Calculated properties

rock-salt TaC was studied in LDA, where its DOS within ~0.4 eV of E$_{F}$ equals 0.322 states/eV per atom. Within PBE, InGaNSb [R3m] is found to have a DOS within ~0.4 eV of E$_{F}$ of 0.239 states/eV per atom. Within r2SCAN, CaPt3O4 [Pm-3n] is found to have a DOS within ~0.4 eV of E$_{F}$ of 0.187 states/eV per atom. Ga substituting for Al (next to 6 Al, 3 Hf and 3 Nb) in HfNb3Al2C2 [P3m1] (12.5% Ga) was studied in PBE, where its DOS within ~0.4 eV of E$_{F}$ equals 0.355 states/eV per atom. Within r2SCAN+rVV10, tetragonal TiZrCN [P4/mmm] is found to have a DOS within ~0.4 eV of E$_{F}$ of 0.318 states/eV per atom. LaZn3PbSi [P63/mmc] was studied in PBE (remark: doubtful), where its DOS within ~0.4 eV of E$_{F}$ equals 0.425 states/eV per atom. Within LDA, B substituting for Ge (next to 4 Ge) in SnGe3 [Pmn21] (4.17% B) is found to have a DOS within ~0.4 eV of E$_{F}$ of 0.104 states/eV per atom. Within PBE+D3(BJ), neutral antisite Sn on the Cu sublattice in NiAs-type SnCu (32-atom supercell) (remark: doubtful) is found to have a DOS within ~0.4 eV of E$_{F}$ of 0.326 states/eV per atom. Within PBEsol, orthorhombic LaThZn [Ima2] is found to have a DOS within ~0.4 eV of E$_{F}$ of 1.165 states/eV per atom, a modulus of rigidity (Hill average) of 23.98 GPa, a Hill-averaged Young's modulus of 63.36 GPa, a Γ-point frequency of the computational cell's topmost phonon branch of 182.5 cm-1, a Th$_{2}$Zn–La$_{2}$Zn mixing energy (I4/mcm endmembers as reference) of 38.62 meV/atom and a polycrystalline Poisson's ratio ν (Hill average) of 0.321. orthorhombic HfNbTa$_{4}$Si$_{12}$ [I222] was studied in PBEsol, where its DOS within ~0.4 eV of E$_{F}$ equals 0.285 states/eV per atom and its HfTa$_{2}$Si$_{6}$–NbTa$_{2}$Si$_{6}$ mixing energy (C222 endmembers as reference) equals 0.655 meV/atom. Within PBE, tetragonal IrCuAl$_{4}$ [I422] is found to have a DOS within ~0.4 eV of E$_{F}$ of 0.413 states/eV per atom. Within r2SCAN, Cu on the Pd site in tetragonal Ba$_{2}$Pd$_{4}$BiAs$_{3}$ [I4mm] (doped with 25% copper) is found to have a DOS within ~0.4 eV of E$_{F}$ of 0.303 states/eV per atom. Within PBE, Ge substituting for Si in Ba3Al2Si2 [Immm] (25% Ge) is found to have a DOS within ~0.4 eV of E$_{F}$ of 0.457 states/eV per atom. Within r2SCAN, Au on the Pt site (next to 6 Cu and 6 Pt) in monoclinic Pt$_{5}$Cu$_{3}$Al$_{2}$ [C2/m] (sublattice concentration 1/15) is found to have a DOS within ~0.4 eV of E$_{F}$ of 0.449 states/eV per atom. cubic Al$_{4}$As$_{3}$N [Pm$\bar{3}$m] was studied in PW91 (remark: doubtful), where its DOS within ~0.4 eV of E$_{F}$ equals 0.302 states/eV per atom. Within GFN1-xTB (tight binding), orthorhombic WZr$_{3}$Se$_{8}$ [Pmm2] (remark: doubtful: it relaxed to a cell whose proportions differ from the given one's by over 8%) is found to have a DOS within ~0.4 eV of E$_{F}$ of 0.610 states/eV per atom and a Γ-point frequency of the computational cell's topmost phonon branch of 253.3 cm-1.